Relaxed structures from a DFT study of the ligand transfer F* + AlCl(CH3)2 → CH3* + AlFCl(CH3), which hands CH3 to a top Hf atom (originally bonded to 5 F and 3 O; already with 2 CH3 in place of as many F) on fluorinated monoclinic HfO2(-111), with 18.3 F per nm²

They can include metastable forms and reference structures, such as a clean host or a free molecule. Learned potentials proposed many of the starting structures, and made any amorphous part.

A slab (AlC4ClF46H12Hf36O48), relaxed in r2SCAN+rVV10 with the first 48 atoms held:
148
Lattice="11.8704 0 0 -4.9449 11.0328 0 0 0 27.5" pbc="T T F"
F 9.338 1.95 6.002
F 3.736 5.632 6
F -1.868 9.308 6
F 6.496 1.331 6.55
F 0.893 5.012 6.549
F 7.156 8.689 6.55
F 2.478 2.904 6.79
F 8.741 6.584 6.793
F 3.136 10.257 6.793
F -0.059 2.375 6.91
F 6.208 6.051 6.912
F 0.603 9.726 6.913
F 7.902 3.656 7.112
F 2.297 7.333 7.113
F -3.308 11.009 7.113
F 10.588 0.273 7.436
F 4.982 3.952 7.436
F -0.624 7.63 7.437
O 4.238 0.622 7.831
Hf 9.644 2.478 7.787
O -1.368 4.301 7.831
Hf 4.039 6.155 7.787
O 4.898 7.978 7.832
Hf -1.566 9.832 7.786
Hf 6.326 0.195 8.047
Hf 0.721 3.875 8.045
Hf 6.986 7.552 8.046
Hf 3.796 2.488 8.232
Hf -1.809 6.166 8.234
Hf 4.457 9.844 8.233
F 8.348 0.873 8.5
F 2.743 4.551 8.499
F -2.862 8.229 8.502
Hf 0.484 0.349 8.714
Hf 6.749 4.027 8.713
Hf 1.143 7.705 8.713
F 1.806 2.053 8.871
O 5.873 2.157 8.941
F 8.072 5.729 8.873
O 0.267 5.835 8.941
F 2.467 9.407 8.875
O 6.533 9.512 8.942
O -0.677 2.062 9.205
O 5.588 5.74 9.205
O -0.017 9.419 9.206
O 8.494 3.226 9.455
O 2.889 6.904 9.455
O -2.716 10.583 9.456
O 3.811 2.928 10.184
O -1.783 6.574 10.165
O 4.464 10.264 10.172
O 6.591 0.215 10.474
O 1.005 3.87 10.519
O 7.273 7.566 10.465
O 0.22 0.246 10.811
O 6.479 3.932 10.827
O 0.872 7.602 10.817
Hf 5.481 1.993 11.12
Hf -0.074 5.632 11.097
Hf 6.159 9.332 11.088
O 4.875 7.779 11.22
O 4.198 0.425 11.267
Hf -0.291 2.295 11.306
O -1.391 4.09 11.345
Hf 5.973 5.996 11.285
Hf 0.36 9.678 11.284
O 9.584 1.686 11.485
Hf 8.529 3.475 11.528
O 4.039 5.365 11.538
Hf 2.934 7.147 11.517
Hf -2.683 10.84 11.502
O -1.581 9.044 11.55
Hf 8.339 0.126 11.702
Hf -2.856 7.469 11.679
Hf 2.765 3.788 11.772
O 1.83 1.832 11.997
O 8.031 5.548 11.984
O 2.373 9.23 11.987
O 7.204 1.889 12.36
O 1.679 5.583 12.353
O -3.987 9.253 12.356
O -1.169 6.528 12.598
O 5.136 10.249 12.641
O 4.451 2.862 12.713
O -0.317 2.218 13.284
O 5.992 6.282 13.346
O 0.399 10.047 13.36
O 3.429 7.583 13.542
O -2.376 10.973 13.645
O 8.563 3.66 13.66
O -3.209 7.274 13.816
O 2.271 3.557 13.936
F 0.833 7.431 13.923
O 3.035 10.988 13.869
Hf 1.321 1.738 14.109
Hf 7.698 5.448 14.089
Hf 2.141 9.105 14.083
F -0.092 4.921 14.27
F 6.302 3.746 14.414
F -4.747 10.912 14.4
Hf -1.167 6.79 14.546
F 5.568 1.351 14.627
Hf 7.723 2.018 14.601
F 6.134 8.696 14.584
Hf -3.491 9.187 14.604
Hf 5.032 10.639 14.601
Hf 4.288 3.281 14.729
O 3.904 5.221 14.831
Hf 1.802 5.509 14.831
O -1.45 8.743 14.85
O 9.613 1.513 14.933
Hf 4.805 7 15.028
Hf -0.748 10.652 14.983
F 3.199 1.642 15.362
F 9.366 5.57 15.448
F 3.809 9.251 15.463
F 6.587 5.943 15.712
F 0.97 9.516 15.698
F 2.605 7.146 15.778
F 0.344 2.001 15.916
F 0.184 6.503 16.038
F -2.644 10.504 16.022
F 7.993 8.267 16.222
F 7.279 0.701 16.378
F 1.849 4.394 16.361
F 4.974 3.179 16.522
F 5.755 10.928 16.49
C 8.157 3.171 16.685
H 7.075 3.373 16.699
H 8.62 4.153 16.809
F 4.737 0.19 16.922
Hf 10.241 2.094 16.887
F 4.953 7.433 16.869
H -0.577 4.74 17.247
H 8.189 2.687 17.685
Al 6.31 0.178 17.806
C -0.778 3.853 17.845
H 2.758 9.061 17.925
H 0.177 3.567 18.303
H 1.097 8.751 18.384
C 1.906 9.483 18.465
H 9.22 0.165 18.69
H -1.453 4.145 18.659
C 9.809 1.084 18.766
H 10.809 0.77 19.106
Cl 6.162 1.776 19.173
H 9.379 1.713 19.549
H 2.186 9.54 19.519

A slab (AlC4ClF46H12Hf36O48), relaxed in r2SCAN+rVV10 with the first 48 atoms held:
148
Lattice="11.8704 0 0 -4.9449 11.0328 0 0 0 27.5" pbc="T T F"
F 9.338 1.95 6.002
F 3.736 5.632 6
F -1.868 9.308 6
F 6.496 1.331 6.55
F 0.893 5.012 6.549
F 7.156 8.689 6.55
F 2.478 2.904 6.79
F 8.741 6.584 6.793
F 3.136 10.257 6.793
F -0.059 2.375 6.91
F 6.208 6.051 6.912
F 0.603 9.726 6.913
F 7.902 3.656 7.112
F 2.297 7.333 7.113
F -3.308 11.009 7.113
F 10.588 0.273 7.436
F 4.982 3.952 7.436
F -0.624 7.63 7.437
O 4.238 0.622 7.831
Hf 9.644 2.478 7.787
O -1.368 4.301 7.831
Hf 4.039 6.155 7.787
O 4.898 7.978 7.832
Hf -1.566 9.832 7.786
Hf 6.326 0.195 8.047
Hf 0.721 3.875 8.045
Hf 6.986 7.552 8.046
Hf 3.796 2.488 8.232
Hf -1.809 6.166 8.234
Hf 4.457 9.844 8.233
F 8.348 0.873 8.5
F 2.743 4.551 8.499
F -2.862 8.229 8.502
Hf 0.484 0.349 8.714
Hf 6.749 4.027 8.713
Hf 1.143 7.705 8.713
F 1.806 2.053 8.871
O 5.873 2.157 8.941
F 8.072 5.729 8.873
O 0.267 5.835 8.941
F 2.467 9.407 8.875
O 6.533 9.512 8.942
O -0.677 2.062 9.205
O 5.588 5.74 9.205
O -0.017 9.419 9.206
O 8.494 3.226 9.455
O 2.889 6.904 9.455
O -2.716 10.583 9.456
O 3.815 2.913 10.169
O -1.791 6.589 10.167
O 4.475 10.269 10.185
O 6.614 0.215 10.51
O 0.997 3.879 10.479
O 7.259 7.559 10.485
O 0.208 0.25 10.822
O 6.483 3.929 10.815
O 0.869 7.606 10.813
Hf 5.492 1.985 11.117
Hf -0.093 5.641 11.083
Hf 6.154 9.338 11.124
O 4.201 0.426 11.261
Hf -0.289 2.318 11.302
O -1.408 4.102 11.264
Hf 5.968 5.992 11.271
O 4.866 7.773 11.274
Hf 0.376 9.686 11.299
O 9.629 1.69 11.545
Hf 8.533 3.473 11.508
O 4.022 5.368 11.502
Hf 2.916 7.143 11.496
O -1.562 9.039 11.549
Hf -2.679 10.824 11.515
Hf 8.377 0.117 11.747
Hf 2.765 3.802 11.723
Hf -2.853 7.483 11.702
O 1.774 1.845 11.971
O 8.016 5.527 11.993
O 2.424 9.199 11.977
O 1.639 5.574 12.335
O -3.95 9.25 12.333
O 7.246 1.921 12.373
O -1.165 6.514 12.627
O 4.454 2.891 12.65
O 5.09 10.181 12.699
O -0.254 2.622 13.326
O 5.975 6.218 13.335
O 0.452 10.045 13.342
O 2.592 0.012 13.638
O 3.262 7.349 13.588
O 8.817 3.727 13.662
O 2.35 3.626 13.849
O -3.213 7.279 13.822
F 0.141 0.094 13.883
F 0.82 7.451 13.885
O 3.07 10.959 13.882
Hf 1.447 1.776 14.047
Hf 7.725 5.465 14.074
Hf 2.145 9.148 14.054
F 6.39 3.714 14.262
F 6.234 8.524 14.325
F 5.432 1.373 14.445
F -0.098 4.898 14.362
Hf 7.65 1.927 14.622
Hf -1.139 6.95 14.556
Hf 4.334 3.282 14.678
Hf 1.945 5.628 14.692
Hf -3.573 9.262 14.692
Hf 5.183 10.635 14.715
O 9.684 1.492 14.812
O 4.016 5.216 14.83
O -1.48 8.837 14.813
Hf 4.845 7.003 14.956
Hf -1.428 3.335 15.125
Hf -0.712 10.702 15.089
F 3.97 9.031 15.208
F 3.122 1.768 15.385
F -2.342 5.488 15.363
F 0.311 2.103 15.685
F 6.584 5.946 15.7
F 1.02 9.464 15.686
F 2.802 7.037 15.938
F 6.78 10.131 15.924
F 0.247 6.577 15.982
F -2.688 10.585 15.998
F 7.136 0.868 16.115
F 1.934 4.457 16.205
F -3.597 8.033 16.179
F 5.085 3.185 16.439
C 8.22 3.263 16.453
H 7.125 3.182 16.556
H 8.402 4.291 16.759
F 5.234 7.704 16.848
F 4.585 0.155 16.872
C -0.923 3.835 17.213
H 8.584 2.629 17.262
H 0.13 4.098 17.318
Cl 4.522 10.786 17.334
H -1.522 4.603 17.705
H -1.059 2.904 17.782
Al 4.991 8.762 18.347
H 2.488 8.239 18.378
H 7.49 9.27 18.499
C 3.308 8.164 19.098
C 6.732 8.88 19.182
H 3.354 7.123 19.43
H 7.076 7.898 19.522
H 3.024 8.764 19.966
H 6.715 9.532 20.059
